Computed values

Compound, System, Method, Remark, Result
(111)Si/SiO2 structure, "Si dangling bond (backed by two O and one Si) with added F (charge 0; 1.6 Å into the amorphous SiO2 from the interface; nearest its centre are F at 0.8 Å, Si at 0.8 Å and O at 2.0 Å) in a stack", PBEsol on HSE06 geometries, atoms' shifts narrowly missed their lab check; one small model of the interface, "change in initial-state Si 2p binding energy caused by the defect at one atom 0.8 Å from its centre 0.77 eV; defect-induced O 1s core-level binding energy shift (initial-state approximation, mean of 2 atoms at 2.0 Å from the defect centre) 0.21 eV; change in initial-state Si 2p binding energy caused by the defect at one atom 2.7 Å from its centre 0.18 eV; change in initial-state O 1s binding energy caused by the defect at one atom 3.1 Å from its centre -0.39 eV; change in initial-state Si 2p binding energy caused by the defect at one atom 3.1 Å from its centre 0.10 eV; change in initial-state Si 2p binding energy caused by the defect at one atom 3.4 Å from its centre 0.13 eV"
SiO2 on 4H-SiC(0001) and (000-1), "C vacancy (charge -2; 3.8 Å into the 4H-SiC from the interface at the Si face (0001) of 4H-SiC; nearest its centre are Si at 1.2 Å, Si at 1.9 Å and Si at 1.9 Å) in a stack", PBEsol on HSE06 geometries, atoms' shifts narrowly missed their lab check; one small model of the interface, "change in initial-state Si 2p binding energy caused by the defect at one atom 1.2 Å from its centre -0.77 eV; defect-induced initial-state Si 2p binding-energy shift for one atom 1.9 Å from the defect center (lower-valued of 2 site types at that distance) -1.34 eV; change in Si 2p binding energy on introducing the defect (initial-state model, 2-atom average for the higher-valued of 2 kinds of site 1.9 Å from the defect centre) -1.23 eV; initial-state contribution to the defect-induced C 1s binding-energy shift ΔEB, averaged over 2 atoms 3.0 Å from the defect center (algebraically lower of 2 distinct shifts at that distance) -0.95 eV; change in C 1s binding energy on introducing the defect (initial-state model, 2-atom average for the higher-valued of 2 kinds of site 3.0 Å from the defect centre) -0.46 eV; defect-induced initial-state C 1s binding-energy shift for one atom 3.1 Å from the defect center (lower-valued of 2 site types at that distance) -1.15 eV"